Simulation summary

With rev-vdW-DF2, we obtain for Pt in place of one Si atom 0.4 Å below the Si-terminated TaSi2(10-12) surface a Δz of Pt from the topmost clean-surface atoms (positive outward) of -0.23 angstrom, an off-site displacement of Pt of 0.17 angstrom, a distance between Pt and the closest Si atom of 2.57 angstrom, a distance between Pt and the closest Ta atom of 2.67 angstrom, an AIM atomic charge q_Pt of -0.95 e and a max. host atom displacement of 0.05 angstrom.

Calculations on the Pt_Al defect in the topmost plane of the Al-terminated (110) surface of Al3Ta with rev-vdW-DF2 yield a Δz of Pt from the topmost clean-surface atoms (positive outward) of -0.12 angstrom, an off-site displacement of Pt of 0.12 angstrom, a distance between Pt and the closest Al atom of 2.50 angstrom, a distance between Pt and the closest Ta atom of 2.84 angstrom, an AIM atomic charge q_Pt of -2.29 e and a max. host atom displacement of 0.14 angstrom.

With rev-vdW-DF2, we obtain for Pt_Co in CoSi(100) (Co/Si-terminated, site depth 0.9 Å) a Δz of Pt from the topmost clean-surface atoms (positive outward) of -0.70 angstrom, an off-site displacement of Pt of 0.17 angstrom, a distance between Pt and the closest Si atom of 2.44 angstrom, a distance between Pt and the closest Co atom of 2.72 angstrom, an AIM atomic charge q_Pt of -1.28 e and a max. host atom displacement of 0.22 angstrom.

With rev-vdW-DF2, we obtain for Pt substituting for one Si atom in the top layer of the Ni/Si-terminated NiSi(010) surface (crystal axes b, a, c in order of increasing length) a Δz of Pt from the topmost clean-surface atoms (positive outward) of 0.24 angstrom, an off-site displacement of Pt of 0.47 angstrom, a distance between Pt and the closest Ni atom of 2.57 angstrom, a distance between Pt and the closest Si atom of 2.57 angstrom, an AIM atomic charge q_Pt of -0.64 e and a max. host atom displacement of 0.44 angstrom.

Calculations on one Pt atom filling a monovacancy 4.4 Å beneath the Ir(111) surface with rev-vdW-DF2 yield a Δz of Pt from the topmost clean-surface atoms (positive outward) of -4.40 angstrom, an off-site displacement of Pt of 0.00 angstrom, a distance between Pt and the closest Ir atom of 2.74 angstrom, an AIM atomic charge q_Pt of -0.16 e and a max. host atom displacement of 0.03 angstrom.

Calculations on substitutional Pt at the Nb site 3.3 Å below the Si-terminated NbSi2(10-12) surface with rev-vdW-DF2 yield a Δz of Pt from the topmost clean-surface atoms (positive outward) of -3.48 angstrom, an off-site displacement of Pt of 0.21 angstrom, a distance between Pt and the closest Si atom of 2.51 angstrom, an AIM atomic charge q_Pt of -1.16 e and a max. host atom displacement of 0.28 angstrom.

With rev-vdW-DF2, we obtain for substitutional Pt at the Ti site 1.3 Å below the Al-terminated Al3Ti(110) surface a Δz of Pt from the topmost clean-surface atoms (positive outward) of -1.46 angstrom, an off-site displacement of Pt of 0.21 angstrom, a distance between Pt and the closest Al atom of 2.54 angstrom, an AIM atomic charge q_Pt of -2.58 e and a max. host atom displacement of 0.14 angstrom.

Calculations on platinum replacing one host atom in the outermost plane of the molybdenum (100) surface with rev-vdW-DF2 yield a Δz of Pt from the topmost clean-surface atoms (positive outward) of -0.03 angstrom, an off-site displacement of Pt of 0.22 angstrom, a distance between Pt and the closest Mo atom of 2.68 angstrom, an AIM atomic charge q_Pt of -1.02 e and a max. host atom displacement of 0.28 angstrom.

With rev-vdW-DF2, we obtain for Pt in place of one Si atom in the top plane of the Si-terminated MnP-type RhSi(011) surface (crystal axes b, a, c in order of increasing length) a Δz of Pt from the topmost clean-surface atoms (positive outward) of 0.47 angstrom, an off-site displacement of Pt of 0.54 angstrom, a distance between Pt and the closest Si atom of 2.44 angstrom, a distance between Pt and the closest Rh atom of 2.59 angstrom, an AIM atomic charge q_Pt of -0.47 e and a max. host atom displacement of 0.20 angstrom.

Calculations on Pt substituting for one Al atom at a depth of 2.3 Å in Al-terminated θ-CuAl2(001) with rev-vdW-DF2 yield a Δz of Pt from the topmost clean-surface atoms (positive outward) of -2.57 angstrom, an off-site displacement of Pt of 0.42 angstrom, a distance between Pt and the closest Al atom of 2.50 angstrom, a distance between Pt and the closest Cu atom of 2.66 angstrom, an AIM atomic charge q_Pt of -2.06 e and a max. host atom displacement of 0.43 angstrom.